DFT results

compound; space group; case; theory; remark; work function φ [eV]
tetragonal NiPtFeMo; I-4m2; (100) slab, 7.2 Å film; BEEF-vdW; doubtful; 4.83
hexagonal Ru3V; P63/mmc; (0001) slab, 8.4 Å film; r2SCAN; -; 4.62
orthorhombic CoAsS; Pmn21; (010) slab, 18.1 Å film; HSE06; -; 4.67
tetragonal CuPd2Ta; I4/mmm; (100) slab, 3.8 Å film; r2SCAN; -; 4.94
trigonal PdSeS; P3m1; two-dimensional structure, 3 layers; HSE06+D3(BJ); doubtful: this k-mesh is coarse for a metal; 4.83
Ca3FeN3; Cmcm; (001) surface, 5.0 Å film; PBEsol; -; 2.74
tetragonal AlInMg; P4/nmm; (100) slab, 6.2 Å film; r²SCAN+rVV10; doubtful; 3.95
SnAg5Au6; -; (010) thin film, about 9 Å thick ({11-20} on the underlying hexagonal axes); r2SCAN; -; 4.41
orthorhombic GaZr2Y; Cmcm; (110) slab, 4.2 Å film; SCAN+rVV10; -; 3.12
orthorhombic Sc5Se4S; Immm; (010) slab, 10.7 Å film; HSE06; -; 2.98
tetragonal BiSnIn; I4mm; (100) slab, 3.6 Å film; HSEsol; -; 4.10
orthorhombic AgYSi; Pnma; (001) slab, 11.9 Å film; WC; -; 2.97
orthorhombic In4Ni2MgCa; Amm2; (010) slab, 10.5 Å film; r2SCAN; -; 3.98
tetragonal NbTe4; P4/mcc; (100) slab, 6.5 Å film; BEEF-vdW; -; 4.75
trigonal Sn2Au2CaSr; P-3m1; (11-20) slab, 9.6 Å film; HSE06; -; 3.87
hexagonal Cu2V; P6/mmm; (10-10) slab, 17.9 Å film; r2SCAN; -; 5.12
Al2Y6C; -; (111) thin film, about 11 Å thick (on the ordered crystal's own axes); LDA; -; 3.79
tetragonal PtRh2Ru; P4mm; (110) slab, 5.7 Å film; r2SCAN; -; 5.11
Ti2CoIn; C2/m; (100) surface, 12.3 Å film; PBEsol; -; 3.02
Au2GeSb; R-3m; (11-20) surface, 7.9 Å film; LDA; -; 4.91
Cu3Sn; -; (001) film, about 10 Å thick, with Al for the outermost Sn; HSE06; -; 4.48
MnP-type PdSi; Pnma; (110) slab, 5.8 Å film; r2SCAN; -; 4.77
CaLaNiCu; Amm2; (010) surface, 7.9 Å film; MS0; -; 3.01
rhombohedral Zn4Sc2YMg; R-3m; (10-10) slab, 5.4 Å film; r2SCAN; -; 3.38
tetragonal Cu2USi2; I4/mmm; (100) slab, 7.8 Å film; r2SCAN; -; 3.91
hexagonal CuNi3Y2; P63/mmc; (10-10) slab, 13.2 Å film; r2SCAN; -; 3.05
cubic InMgLi2; Fm-3m; (110) slab, 14.1 Å film; rMS-RPBEl; -; 3.67
monoclinic Sn6Au3NiPd2; C2/m; (110) slab, 8.1 Å film; r2SCAN; -; 4.46
rhombohedral B2PSb; R3m; (11-20) slab, 10.4 Å film; LDA; -; 4.93
tetragonal SnSr2Sb2; P4/mbm; (100) slab, 12.3 Å film; MS-B86bl; doubtful; 2.77
trigonal Cu2YCaGe2; P-3m1; (11-20) slab, 6.3 Å film; HISS; -; 4.23
monoclinic Zn2Cu2Au2Pd; C2/m; (001) slab, 12.5 Å film; PBEsol; -; 4.68